Task: estimate the r²SCAN with semicore states result for an O atom (bonded to 3 In and 1 Zn at 2.07 to 2.45 Å) in low-density a-InGaZnO$_{4}$ model with ρ = 4.75 g·cm⁻³ (defect-free quenched configuration #8) (remark: such values missed their lab check; a learned potential made the glass).
Answer: ¹⁷O quadrupolar coupling constant C_Q 2.62 MHz

Q: What does HSE06 on r²SCAN geometries give for an O atom (neighbours Ga at 1.85 Å (which has 4 O), In at 2.06 Å (4 O), In at 2.14 Å (5 O); 2.52 Å from the defect) at an O vacancy (charge 0; the missing O was bonded to 4 In; nearest metals In at 1.8 Å, In at 2.2 Å, In at 2.3 Å, In at 2.5 Å and In at 3.7 Å) in a-InGaZnO (In:Ga:Zn = 5:1:3) (remark: such values missed their lab check; a learned potential made the glass)?
A: The ¹⁷O quadrupolar coupling constant C_Q is 6.55 MHz and the quadrupole asymmetry parameter η is 0.35.